* Gd2Mo4O15 (space group P-1): r2SCAN shear modulus 33 GPa, Young's modulus 84 GPa